C5H8O5N2 in P-1, triclinic by the study of doping limits (r²SCAN+rVV10, against HSE06's band edges) => depth of the n-type pinning level below the bottom of the conduction band 2.07 eV, p-type doping limit relative to the valence band maximum 1.97 eV